Simulation summary

formula; symmetry; case; functional; specific surface energy [J m⁻²]
Co2Ni8Zn (100); C2/m; 6.1 Å film; PET-OMat-S (machine-learned potential); 2.68